## KCuP3O9 (space group P1, triclinic)
r²SCAN results
P–O nearest-neighbor distance: 1.48 Å
Cu–O nearest-neighbor distance: 1.97 Å
K–O nearest-neighbor distance: 2.64 Å

## C28H36O2S4Si2 (space group P-1)
HSE06 results
computed minimum direct band gap: 0.67 eV
computed band gap including spin-orbit coupling: 0.68 eV

## Ti3Zn4 (space group P6_3/m, hexagonal)
r²SCAN results
Fermi-level density of states: 0.54 per eV per atom

## AgVF5 (space group C2/c, monoclinic)
r²SCAN+U results
antiferromagnetic ordering temperature: 3.5 K
T_MFA: 15 K
Weiss temperature θ_W: -12 K

## Na3Y2BiSe6 (space group C2/m)
r²SCAN+rVV10 results
electron mass 10° off the [101] direction: 0.67 m₀
electron effective mass m_e* along the b direction: 0.78 m₀
electron mass 11° off the [10−1] direction: 0.93 m₀

## In7Ga4 (space group P-6m2, hexagonal)
r²SCAN results
mean Bader effective charge Q_B of In: 0.14 e
mean Bader effective charge Q_B of Ga: -0.24 e

## C12H8N2NaO8P (space group P-1, triclinic)
r²SCAN+rVV10 results
stiffness matrix element C45: -0.9 GPa
stiffness matrix element C46: 0.4 GPa
stiffness matrix element C56: 0.4 GPa

## RuIr6Zn (space group P4/mmm, tetragonal)
r²SCAN results
zz component of the Ru electric-field-gradient tensor in its principal axis system: -0.94 ×10²¹ V/m²
EFG asymmetry parameter η at the Ru site: 0.00
modulus of the ruthenium nuclear quadrupole coupling e²Qq/h: 10.5 MHz
highest ν_NQR(Ru): 3.14 MHz
zz component of the Zn electric-field-gradient tensor in its principal axis system: 1.32 ×10²¹ V/m²
EFG asymmetry parameter η at the Zn site: 0.00

## Sr2FeSbO6 (space group I4/m, tetragonal)
r²SCAN+U results
average atomic basin volume of strontium from Bader analysis: 15.7 Å^3
average atomic basin volume of iron from Bader analysis: 7.3 Å^3
average atomic basin volume of antimony from Bader analysis: 8.6 Å^3
average atomic basin volume of oxygen from Bader analysis: 12.9 Å^3

## C18H14Cl2N2O2 (space group P-1, triclinic)
r²SCAN + spin-orbit coupling results
magnitude of the valence-band spin splitting: 0.00 meV
spin-splitting coefficient α_VB: 0.00 eV Å
spin-orbit-induced spin splitting in the conduction band: 0.00 meV
conduction-band spin-splitting constant α: 0.00 eV Å

## Ba2Mg3Zn6 (space group Cmmm)
r²SCAN results
real permittivity ε′ at 633 nm: -11
imaginary part of the dielectric constant at a wavelength of 633 nm: 12

## Ba3AgRu2O9 (space group P-3m1, trigonal)
r²SCAN results
logarithmic volume derivative of the magnetic moment: -0.33
B: 111 GPa

## C14H11ClN4O2S (space group P-1)
HSE06 results
computed band gap: 3.0 eV

## Hf3Rh4Ge2Si2 (space group Immm, orthorhombic)
r²SCAN results
Hf 5d projected DOS at the Fermi level (states/eV per Hf atom): 0.54
Rh 4d projected DOS at the Fermi level (states/eV per Rh atom): 0.46
Ge 4s projected DOS at the Fermi level (states/eV per Ge atom): 0.012
Ge 4p projected DOS at the Fermi level (states/eV per Ge atom): 0.24
Si 3p projected DOS at the Fermi level (states/eV per Si atom): 0.23

## LaTa(PO4)2(SO4) (space group Cc, monoclinic)
r²SCAN shifted to the HSE06 gap results
refractive index along the b axis at 589 nm: 1.68
n(589 nm) at 11° from c: 1.68
refractive index at 589 nm in a direction 48° from the a axis: 1.70

## CaY3Te4 (space group Cmmm, orthorhombic)
r²SCAN+rVV10 results
zz component of the Ca electric-field-gradient tensor in its principal axis system: 0.07 ×10²¹ V/m²
EFG asymmetry parameter η at the Ca site: 0.58
modulus of the calcium nuclear quadrupole coupling e²Qq/h: 0.074 MHz
highest ν_NQR(Ca): 0.015 MHz

## BaPu2O6 (space group P-31m, trigonal)
r²SCAN results
volume: 18 Å³ per atom

## Ca2HgOsO6 (space group R3, rhombohedral)
r²SCAN results
E_above_hull: 47 meV/atom
cohesive energy: 4.84 eV/atom
ρ: 6.49 g/cm3
formation enthalpy with spin-orbit coupling: -1.865 eV/atom

## Sr3Fe2RuO9 (space group P-3m1, trigonal)
HSE06 results
computed band gap: 0.0 eV

## Ti2TaNb2B6 (space group Cmmm, orthorhombic)
r²SCAN results
remark: metallic, and in good metals electrons carry most of the heat
B/G: 1.19
longitudinal sound velocity: 8.56 km s⁻¹
speed of sound (transverse waves): 5.39 km s⁻¹
average speed of sound: 5.93 km s⁻¹
Debye temperature θ_D: 808 K
κ_ph,min: 2.3 W m⁻¹ K⁻¹

## Fe2Pt9Ga (space group P4/mmm, tetragonal)
r²SCAN results
DOS at the Fermi level (SOC included): 0.69 per eV per atom

## La2CeNiPt2Sn3 (space group Amm2)
r²SCAN results
average atomic basin volume of lanthanum from Bader analysis: 21.3 Å^3
average atomic basin volume of cerium from Bader analysis: 20.6 Å^3
average atomic basin volume of nickel from Bader analysis: 16.5 Å^3
average atomic basin volume of platinum from Bader analysis: 27.1 Å^3
average atomic basin volume of tin from Bader analysis: 24.7 Å^3

## Ni3Ge (space group Fm-3m, cubic)
r²SCAN results
Im ε_inter at ħω = 0.5 eV: 35
Im ε_inter at ħω = 0.75 eV: 25
Im ε_inter at ħω = 1 eV: 21
Im ε_inter at ħω = 1.25 eV: 17
Im ε_inter at ħω = 1.5 eV: 14
Im ε_inter at ħω = 2 eV: 12

## dicopper tin trisulfide (Cu2SnS3) (space group Imm2, orthorhombic)
HSE06 results
computed band gap: 0.5 eV

## CaPd4Ga2 (space group P4_2/mnm, tetragonal)
r²SCAN results
hyperbolic spectral bandwidth Δ(ħω): 0.00 eV
absorptive part ε_2 of the interband dielectric function averaged from 800 to 2500 nm: 34

## BaZrSi2O7 (space group P21/c)
r²SCAN results
5p orbital population per Ba atom (occupied states): 5.9
occupied Ba 5p band center relative to the valence band maximum: -10.14 eV
4d orbital population per Zr atom (occupied states): 1.7
occupied Zr 4d band center relative to the valence band maximum: -3.15 eV
3p orbital population per Si atom (occupied states): 0.9
occupied Si 3p band center relative to the valence band maximum: -3.88 eV

## Zr4CoP (space group P4/mcc, tetragonal)
r²SCAN results
Zr–Co nearest-neighbor distance: 2.71 Å
nearest-neighbour P–P distance: 2.73 Å

## Sc5Bi2As2 (space group Cmce, orthorhombic)
r²SCAN results
Sc 3d projected DOS at the Fermi level (states/eV per Sc atom): 0.92
Bi 6s projected DOS at the Fermi level (states/eV per Bi atom): 0.008
Bi 6p projected DOS at the Fermi level (states/eV per Bi atom): 0.084
As 4s projected DOS at the Fermi level (states/eV per As atom): 0.009
As 4p projected DOS at the Fermi level (states/eV per As atom): 0.065

## Cs2NiIrO6 (space group P-3m1, trigonal)
r²SCAN+U results
total magnetic moment per atom: 0.0 μB per atom

## Y2TeO6 (space group P321)
r²SCAN results
4d orbital population per Y atom (occupied states): 1.1
occupied Y 4d band center relative to the valence band maximum: -2.42 eV
5s orbital population per Te atom (occupied states): 0.7
occupied Te 5s band center relative to the valence band maximum: -8.68 eV
5p orbital population per Te atom (occupied states): 1.2
occupied Te 5p band center relative to the valence band maximum: -4.87 eV

## Cu4AuBi (space group F-43m, cubic)
r²SCAN results
nearest-neighbour Cu–Cu distance: 2.50 Å
Cu–Au nearest-neighbor distance: 2.95 Å
Cu–Bi nearest-neighbor distance: 2.95 Å

## Fe6OF11 (space group Cm, monoclinic)
r²SCAN+U results
Weiss temperature θ_W: -261 K